Compound & Symmetry & Functional & Result \\
\hline
ordered In0.5Al0.5CrO3 & R3 & r²SCAN+U & spontaneous polarization P_s 92.1 μC/cm²; ferroelectric switching barrier (upper bound) 161 meV atom⁻¹; ideal polarisation reversal field (upper limit) 43.0 MV/cm; total-energy difference E(nonpolar reference) − E(polar) 161 meV atom⁻¹ \\
W2CuBiO8 & P-1 & r2SCAN meta-GGA & spontaneous polarization P_s 0.0 μC/cm² \\
α-lithium hexafluoroaluminate & - & r2SCAN meta-GGA & spontaneous polarization P_s 0.0 μC/cm²; ferroelectric switching barrier (upper bound) 10.5 meV atom⁻¹; polar double-well depth (upper bound) 10.5 meV atom⁻¹; total-energy difference E(nonpolar reference) − E(polar) 10.5 meV atom⁻¹ \\
barytocalcite Ba0.5Ca0.5CO3 & - & r2SCAN meta-GGA & spontaneous polarization P_s 0.0 μC/cm² \\
YbLaS3 & Pnma & r2SCAN meta-GGA & spontaneous polarization P_s 0.0 μC/cm² \\
double perovskite WFeLaNaO6 & - & r²SCAN+U & spontaneous polarization P_s 10.3 μC/cm²; ferroelectric switching barrier (upper bound) 4.3 meV atom⁻¹ \\
Ru3Ca2O8 & C2/m & r2SCAN meta-GGA & spontaneous polarization P_s 0.0 μC/cm² \\
magnesium oxide (MgO) & P3m1 & r2SCAN meta-GGA & spontaneous polarization P_s 81.2 μC/cm²; ferroelectric switching barrier (upper bound) 213 meV atom⁻¹; polar double-well depth (upper bound) -129 meV atom⁻¹; ideal polarisation reversal field (upper limit) 78.4 MV/cm; total-energy difference E(nonpolar reference) − E(polar) -129 meV atom⁻¹ \\
WLa2BaO7 & P2_1/c & r2SCAN meta-GGA & spontaneous polarization P_s 0.0 μC/cm² \\
InBiSr2S5 & Cmc2_1 & r²SCAN+rVV10 & spontaneous polarization P_s 30.1 μC/cm²; ferroelectric switching barrier (upper bound) 119 meV atom⁻¹; polar double-well depth (upper bound) 119 meV atom⁻¹; ideal polarisation reversal field (upper limit) 65.1 MV/cm; total-energy difference E(nonpolar reference) − E(polar) 119 meV atom⁻¹ \\
AgCoS2 & R3m & r2SCAN meta-GGA & spontaneous polarization P_s 12.3 μC/cm²; ferroelectric switching barrier (upper bound) 54.7 meV atom⁻¹; polar double-well depth (upper bound) -44.8 meV atom⁻¹; ideal polarisation reversal field (upper limit) 128 MV/cm; total-energy difference E(nonpolar reference) − E(polar) -44.8 meV atom⁻¹ \\
Ca2YBiO6 & R3 & r2SCAN meta-GGA & spontaneous polarization P_s 48.7 μC/cm²; ferroelectric switching barrier (upper bound) 30.7 meV atom⁻¹; polar double-well depth (upper bound) 18.3 meV atom⁻¹; ideal polarisation reversal field (upper limit) 24.7 MV/cm; total-energy difference E(nonpolar reference) − E(polar) 18.3 meV atom⁻¹ \\